Computed values

- cubic PdSi64 [P-43m, #215], interstitial Ag atom: the study of a defect (r2SCAN, against HSE06's band edges) defect's formation energy in mid-gap, under the growth that favours it 2.16 eV, interstitial's formation energy in mid-gap, from its element 2.16 eV
- alpha-yttrium (0001): r2SCAN work function 3.53 eV [measured: Y (hcp, P63/mmc): work function = 3.1 eV (polycrystal)]